CrSi2P4 (R3m); r2SCAN meta-GGA; volume per atom 18.8 Å³/atom
zinc-blende RuC; HSE06 hybrid DFT; volume per atom 11.4 Å³/atom
HeY2Si2O7 (C2); r2SCAN meta-GGA; volume per atom 12.2 Å³/atom
BiTl3O3 (P-1); r2SCAN+rVV10; volume per atom 21.5 Å³/atom
WMgN2 (P-6m2); r2SCAN meta-GGA; volume per atom 9.8 Å³/atom
In13Sr19 (P4/m); r2SCAN meta-GGA; volume per atom 39.1 Å³/atom
La4Te3S3 (Pmc21); r2SCAN+rVV10; volume per atom 29.3 Å³/atom
InLaSb (P4/nmm); r2SCAN+rVV10; volume per atom 32.4 Å³/atom